crystal  space group  case  method  remark  result
Pca2_1 HfO₂ (010) slab in vacuum (6 cation layers)  -  polar axis c, 2×1 cell, bare, doped with 1 La for Hf and 1 interstitial H per 53 Å² cell, dopants in the outermost cation layer at the face with the higher vacuum level before doping  r²SCAN on r²SCAN+rVV10 geometries  the same calculation in r2SCAN+rVV10 missed its lab check  segregation energy relative to the film center (negative if favorable) -2.087 eV per La
zircon-type ZrSiO₄  -  Al–N defect pair (Al_Si–N_O), charge +3, spin 1/2, about C1 symmetry, nucleus: O with 1 Si at 1.63 Å and 2 Zr at 2.12 to 2.34 Å, 2.86 Å from the atom with the most spin  PBEsol on HSE06 geometries  -  a_iso(¹⁷O) -4.33 MHz; axial component of the ¹⁷O hyperfine tensor, (A∥ − A_iso)/2 -2.05 MHz; C_Q(¹⁷O) -2.68 MHz; local spin population from Voronoi analysis 0.013 electrons
clean GaP(110)  -  neutral O atom on P's site, 1.25 nm² cell  rev-vdW-DF2//r²SCAN+rVV10  r2SCAN+rVV10 missed its lab check  total-energy difference E_surface layer − E_6th layer -0.96 eV; segregation energy from the sixth atomic layer to the second atomic layer, negative if favourable -0.31 eV
fluorine-passivated wurtzite ZnO(101̄0) with 11.9 fluorine atoms per nm²  -  ligand transfer F* + SiFCl3 → Cl* + SiF2Cl2, which hands Cl to a top Zn atom (originally bonded to 4 F and 1 O), A = 1.34 nm² per surface cell  r²SCAN+rVV10  not checked against measurements; the surface is metastable, as it has a lower form  adsorption energy before reaction (negative if bound) -0.55 eV; reaction energy from the separated reactants to the separated products -1.09 eV; reaction energy to the adsorbed products, referenced to the separated reactants, excluding desorption -1.62 eV; ΔE_des of the gaseous product 0.53 eV
cubic AuAl₂  Fm3̄m  vacancy-assisted vanadium migration, Al-site substitutional–vacancy pair, vacancy also on the Al site  RPBE on r²SCAN geometries  not checked against measurements  solute–vacancy binding energy (positive = attractive) 0.44 eV
reaction NiCp(NO)* → Ni(Cp)* + NO* on Ni/Si-terminated NiSi(111) precovered with 2.6 N(CH3)2 per nm²  -  lateral cell area: 1.16 nm²  harmonic transition-state theory on RPBE//rev-vdW-DF2  the layer rearranges into a higher form than its reference, and a lower one may exist; may be too fast, as any rise to the separated fragments isn't counted  common logarithm of the reaction probability per surface collision from the gas phase at 300 °C, layer blocking not included -12.5
near-interface Ge dangling bond with two Si and one Ge back-bonds at SiO₂ on strain-relaxed Si₀.₇₅Ge₀.₂₅(001)  -  0.9 Å into the Si0.75Ge0.25 from interface 1, total charge 0, reaction: Ge• + H2O → Ge-OH + H  HISS  one path at one site in one model; the released atom ends up bonded, not free; an end point may not be fully relaxed; not checked against measurements  activation barrier in the forward direction 0.97 eV; E_a,rev 0.84 eV; ΔE_rxn 0.13 eV
Ti5Si3  P63/mcm  Y migration by the vacancy mechanism, on Ti's site, paired with a vacancy of Ti, rich limits set by the pure elements or spontaneous vacancies, ignoring other compounds  optB86b-vdW on r²SCAN geometries  the same calculation in r2SCAN missed its lab check; an upper bound; diffusion in real samples may be far faster  E_a for diffusion, equilibrium c_v, Ti-rich 5.52 eV; E_a for diffusion, equilibrium c_v, Si-rich 4.28 eV
N on O's site with added H near the interface of amorphous Al2O3 on β-Ga2O3(-201)  -  3.3 Å into β-Ga₂O₃ from interface 1  HSE  one site in one model; includes a wider rearrangement of the stack; an unsure charge correction; the passivant doesn't stay bonded at the defect; not checked against measurements  dissociation energy for release of a free H atom, defect charge q = +5 in both initial and final states 4.09 eV; binding energy (positive if bound) relative to a free H atom (Fermi level at the VBM of β-Ga2O3) 4.43 eV
bare Ir(111)  -  band of the symmetric Si-C stretch of CH3 bonded to Si (one mode per cell) at the reacting site before the step SiMe3* → SiMe2* + Me* (earlier: SiMe3(NMe2) dissociates at its bond to NMe2), 1.0 nm² cell  GGA-PBEsol  -  average length of the stretching bonds 1.890 Å
θ-Al2O3  C2/m  Si on Al's site, charge 0, spin 1/2, on the Al site with 4 O at a mean 1.77 Å, about C1 symmetry, nucleus: O with 1 Si at 1.69 Å and 2 Al at 1.88 to 1.92 Å, 1.69 Å from the atom with the most spin  PBEsol on HSE06 geometries  this charge is never the stable one  a_iso(¹⁷O) -119 MHz; axial component of the ¹⁷O hyperfine tensor, (A∥ − A_iso)/2 -8.47 MHz; C_Q(¹⁷O) 3.65 MHz; local spin population from Voronoi analysis 0.072 electrons
3R-MoS₂  R3m  Ti interstitial (Tiᵢ)  DD-RSH-CAM  a lower state may be missing; a less sure level; may be too deep; less sure for a partly filled d or f shell; a charge may not be stable; this method missed its lab check  (+/2+) charge transition level below the CBM 0.36 eV; (0/+) charge transition level below the CBM 0.18 eV